Simulation summary

hexagonal BN in #187, two-dimensional structure, number of layers: 3
functional: HSE06@PBE
electron affinity χ: 0.83 eV
measured: BN (cubic, F-43m): electron affinity -0.3 eV

trigonal CaBe2As2 in #164, (11-20) facet, 3.9 Å thick film
functional: WC
electron affinity χ: 2.37 eV

rhombohedral Al2S3 in #167, (0001) facet, 5.4 Å thick film
functional: r²SCAN
electron affinity χ: 3.80 eV

wurtzite MgO in P63mc, (10-10) surface, 14.3 Å film
functional: PW91
electron affinity χ: 2.51 eV
measured: MgO (Fm-3m): electron affinity 0.85 eV

Cd4I3Br3Cl2, sheet
functional: LDA
remark: doubtful
electron affinity χ: 3.93 eV

TlF-I in P4/nmm, sheet, 4 layers
functional: rev-vdW-DF2
electron affinity χ: 2.81 eV

NiAs-type MgTe in #194, (10-10) facet, 14.7 Å thick film
functional: GGA-PBE
electron affinity χ: 4.40 eV

MgZn4SSe4 in R3m, (11-20) surface, 8.0 Å film
functional: HSE
electron affinity χ: 3.27 eV

trigonal ordered Mg0.5Zn0.5S0.5Se0.5 in #156, (11-20) facet, 12.1 Å thick film
functional: GGA-PBE
electron affinity χ: 3.68 eV

WS2, neutral W vacancy in a sheet, 36-atom cell
functional: HSE
electron affinity χ: 5.31 eV

MoWSe4, sheet
functional: rev-vdW-DF2
electron affinity χ: 3.88 eV

CaO, (110) facet, 8.6 Å thick film
functional: PBE+D3(BJ)
electron affinity χ: 1.54 eV
measured: CaO (Fm-3m): electron affinity 1 eV

monoclinic ordered Sn0.2Ge0.8S0.2Te0.8 in #8, (010) facet, 4.2 Å thick film
functional: HSE06@PBE
electron affinity χ: 3.70 eV

zinc-blende Si0.5Ge0.5, (110) facet, 3.9 Å layer with hydrogen surface passivation
functional: GGA-PBEsol
electron affinity χ: 2.89 eV

tetragonal LiMnPO4 in #82, (100) facet, 4.8 Å thick film
functional: GGA-PBEsol
electron affinity χ: 2.35 eV

monoclinic Bi2Sb4Te9 in #12, two-dimensional structure, number of layers: 2
functional: PBE+D3(BJ)
electron affinity χ: 4.33 eV

zinc-blende SiC, (110) facet, 14.0 Å layer with hydrogen surface passivation
functional: r²SCAN
electron affinity χ: 3.22 eV

rhombohedral WSSe in #160, two-dimensional structure, number of layers: 3
functional: HSE
remark: doubtful
electron affinity χ: 5.23 eV

orthorhombic ordered In0.5Ga0.5N in #26, (010) facet, 11.7 Å thick film
functional: GGA-PBEsol
electron affinity χ: 4.63 eV

tetragonal ordered Sn0.5Ge0.5O2 in #113, (001) facet, 12.2 Å thick film
functional: r²SCAN
electron affinity χ: 5.60 eV

rhombohedral InGaZnO4 in #160, (11-20) facet, 8.2 Å thick film
functional: GGA-PBE
electron affinity χ: 4.33 eV

trigonal ordered Cd0.5Zn0.5Se0.5Te0.5 in #156, (11-20) facet, 6.4 Å thick film
functional: GGA-PBEsol
electron affinity χ: 3.75 eV

trigonal InGa5As6 in #157, (10-10) facet, 18.2 Å thick film
functional: GGA-PBEsol
electron affinity χ: 4.13 eV

orthorhombic ordered Zr0.5Ti0.5O2 in #31, (100) facet, 5.8 Å thick film
functional: HSE03
electron affinity χ: 2.95 eV